crystal; space group; theory; remark; result; measured
PbBrF; Pnma; r²SCAN; -; formation energy -1.9 eV/atom; -
KCaP; P4/nmm; HSE; -; formation energy -0.9 eV/atom; -
K₂S₂O₇; C2; r2SCAN+rVV10; -; "density 2.42 g/cm³; energy above competing phases 32 meV/atom; cohesive energy 4.36 eV/atom"; K2S2O7 (monoclinic, C2/c): density = 2.512 g/cm³
Ti4H7; P-43m; the RPA on formation and cohesion (on PBE's orbitals); -; "cohesive energy by the RPA 3.55 eV per atom; formation energy by the RPA -0.45 eV per atom"; -
LiZnNiF₆; Cmm2; r2SCAN+U; -; "density 4.19 g/cm³; energy above competing phases 30 meV/atom"; -
AcCl₂F; P6₃/mmc; r2SCAN+rVV10; without LO-TO splitting; highest zone-center phonon frequency 315 cm-1; -
TiCoRhSn; F4̄3m; r²SCAN; -; computed band gap 0.0 eV; -
yellow-phase RbSnI₃; Pnma; r2SCAN+rVV10; -; net magnetic moment 0.0 μB/atom; -